First-principles data

Compound & Functional & C-H distance in the transition state (breaking bond) [Å] & H-O distance in the transition state (forming bond) [Å] & Magnitude of the transition state's imaginary frequency (rigid slab) [cm-1] & Net Bader charge on the adsorbate in the transition state [e] & Zero-point correction to the forward barrier [eV] \\
\hline
CH$_{3}$* + O* -> CH$_{2}$* + OH* on Ru (0001) & rev-vdW-DF2 & 1.53 & 1.26 & 1545 & -1.03 & -0.14 \\